Task: estimate the PBE result for monoclinic hafnium niobium nitride (Hf5Nb3N8) (space group P2/m, No. 10).
Answer: electronic density of states near the Fermi level (within about 0.4 eV) 0.299 states/eV per atom